Calculated properties

CsRb2Te2 in Cmcm, #63 by r²SCAN+rVV10 -> N_5s(E_F) of Te in states/(eV·Te atom) 0.013, N_5p(E_F) of Te in states/(eV·Te atom) 0.15
Ca3Pd7Zn2 in R-3m, #166 by DFT (r2SCAN) -> N_3d(E_F) of Ca in states/(eV·Ca atom) 0.21, N_4d(E_F) of Pd in states/(eV·Pd atom) 0.21, N_3d(E_F) of Zn in states/(eV·Zn atom) 0.007
Sc4CuZnAl2 in R-3m, #166 by DFT (r2SCAN) -> N_3d(E_F) of Sc in states/(eV·Sc atom) 1.03, N_3d(E_F) of Cu in states/(eV·Cu atom) 0.23, N_3d(E_F) of Zn in states/(eV·Zn atom) 0.013, N_3p(E_F) of Al in states/(eV·Al atom) 0.13
La3Ag2 in P4/mmm, #123 by DFT (r2SCAN) -> N_5d(E_F) of La in states/(eV·La atom) 1.07, N_4f(E_F) of La in states/(eV·La atom) 0.12, N_4d(E_F) of Ag in states/(eV·Ag atom) 0.068
Ca3Pt8Cu in R3m by DFT (r2SCAN) -> N_3d(E_F) of Ca in states/(eV·Ca atom) 0.22, N_5d(E_F) of Pt in states/(eV·Pt atom) 0.57, N_3d(E_F) of Cu in states/(eV·Cu atom) 0.090
Sc2Pd6B in P4/mmm, #123 by DFT (r2SCAN) -> N_3d(E_F) of Sc in states/(eV·Sc atom) 0.36, N_4d(E_F) of Pd in states/(eV·Pd atom) 0.25, N_2p(E_F) of B in states/(eV·B atom) 0.72
RhCu14Zn in Amm2, #38 by DFT (r2SCAN) -> N_4d(E_F) of Rh in states/(eV·Rh atom) 0.69, N_3d(E_F) of Cu in states/(eV·Cu atom) 0.13, N_3d(E_F) of Zn in states/(eV·Zn atom) 0.012
MoNi15Zn4 in P4/mmm, #123 by DFT (r2SCAN) -> N_4d(E_F) of Mo in states/(eV·Mo atom) 0.68, N_3d(E_F) of Ni in states/(eV·Ni atom) 0.63, N_3d(E_F) of Zn in states/(eV·Zn atom) 0.018
FeNi12In3 in P4/mmm by DFT (r2SCAN) -> N_3d(E_F) of Ni in states/(eV·Ni atom) 0.62, N_3d(E_F) of Fe in states/(eV·Fe atom) 0.22, N_5s(E_F) of In in states/(eV·In atom) 0.090, N_5p(E_F) of In in states/(eV·In atom) 0.16
MoCrIr6 in P-6m2 by DFT (r2SCAN) -> N_4d(E_F) of Mo in states/(eV·Mo atom) 0.55, N_3d(E_F) of Cr in states/(eV·Cr atom) 0.94, N_5d(E_F) of Ir in states/(eV·Ir atom) 0.52
Cu3Au8Zn2 in Cmmm, #65 by DFT (r2SCAN) -> N_3d(E_F) of Cu in states/(eV·Cu atom) 0.091, N_5d(E_F) of Au in states/(eV·Au atom) 0.056, N_3d(E_F) of Zn in states/(eV·Zn atom) 0.005
Pd12ZnBi3 in P4/mmm, #123 by DFT (r2SCAN) -> N_4d(E_F) of Pd in states/(eV·Pd atom) 0.19, N_3d(E_F) of Zn in states/(eV·Zn atom) 0.003, N_6s(E_F) of Bi in states/(eV·Bi atom) 0.025, N_6p(E_F) of Bi in states/(eV·Bi atom) 0.36
CaLaSn in I4/mmm, #139 by DFT (r2SCAN) -> N_3d(E_F) of Ca in states/(eV·Ca atom) 0.066, N_5d(E_F) of La in states/(eV·La atom) 0.49, N_4f(E_F) of La in states/(eV·La atom) 0.026, N_5s(E_F) of Sn in states/(eV·Sn atom) 0.003, N_5p(E_F) of Sn in states/(eV·Sn atom) 0.15
ScPd5 in P-62m, #189 by DFT (r2SCAN) -> N_3d(E_F) of Sc in states/(eV·Sc atom) 0.17, N_4d(E_F) of Pd in states/(eV·Pd atom) 0.31
IrV2S4 in C2/m by DFT (r2SCAN) -> N_5d(E_F) of Ir in states/(eV·Ir atom) 0.36, N_3d(E_F) of V in states/(eV·V atom) 0.57, N_3p(E_F) of S in states/(eV·S atom) 0.083
KCe2Se3 in P63/mmc, #194 by r²SCAN+rVV10 -> N_5d(E_F) of Ce in states/(eV·Ce atom) 0.59, N_4f(E_F) of Ce in states/(eV·Ce atom) 0.46, N_4p(E_F) of Se in states/(eV·Se atom) 0.043
BaPt2Ge2 in C2/m, #12 by DFT (r2SCAN) -> N_5d(E_F) of Ba in states/(eV·Ba atom) 0.21, N_5d(E_F) of Pt in states/(eV·Pt atom) 0.23, N_4s(E_F) of Ge in states/(eV·Ge atom) 0.058, N_4p(E_F) of Ge in states/(eV·Ge atom) 0.31
Zr6Rh5Zn in Immm, #71 by DFT (r2SCAN) -> N_4d(E_F) of Zr in states/(eV·Zr atom) 0.73, N_4d(E_F) of Rh in states/(eV·Rh atom) 0.45, N_3d(E_F) of Zn in states/(eV·Zn atom) 0.014
Ca3La2Ir3O14 in C2/m, #12 by DFT (r2SCAN) -> N_3d(E_F) of Ca in states/(eV·Ca atom) 0.007, N_5d(E_F) of La in states/(eV·La atom) 0.002, N_4f(E_F) of La in states/(eV·La atom) 0.001, N_5d(E_F) of Ir in states/(eV·Ir atom) 0.28, N_2p(E_F) of O in states/(eV·O atom) 0.049
Pu7PBr12 in R-3, #148 by r²SCAN+U -> N_6d(E_F) of Pu in states/(eV·Pu atom) 0.30, N_5f(E_F) of Pu in states/(eV·Pu atom) 1.92, N_3p(E_F) of P in states/(eV·P atom) 0.028, N_4p(E_F) of Br in states/(eV·Br atom) 0.023
PdPt3In2Te6 in P-3m1 by r²SCAN+rVV10 -> N_4d(E_F) of Pd in states/(eV·Pd atom) 0.47, N_5d(E_F) of Pt in states/(eV·Pt atom) 0.15, N_5s(E_F) of In in states/(eV·In atom) 0.12, N_5p(E_F) of In in states/(eV·In atom) 0.42, N_5s(E_F) of Te in states/(eV·Te atom) 0.032, N_5p(E_F) of Te in states/(eV·Te atom) 0.28
Sc6Ge2P3Se in C2/m, #12 by DFT (r2SCAN) -> N_3d(E_F) of Sc in states/(eV·Sc atom) 0.28, N_4s(E_F) of Ge in states/(eV·Ge atom) 0.003, N_4p(E_F) of Ge in states/(eV·Ge atom) 0.53, N_3p(E_F) of P in states/(eV·P atom) 0.086, N_4p(E_F) of Se in states/(eV·Se atom) 0.064
CuPdRh2O6 in Cmmm, #65 by r²SCAN+U -> N_3d(E_F) of Cu in states/(eV·Cu atom) 0.030, N_4d(E_F) of Pd in states/(eV·Pd atom) 0.26, N_4d(E_F) of Rh in states/(eV·Rh atom) 0.59, N_2p(E_F) of O in states/(eV·O atom) 0.18
Y3Co2Cu in P4/mmm by DFT (r2SCAN) -> N_4d(E_F) of Y in states/(eV·Y atom) 0.55, N_3d(E_F) of Co in states/(eV·Co atom) 0.21, N_3d(E_F) of Cu in states/(eV·Cu atom) 0.10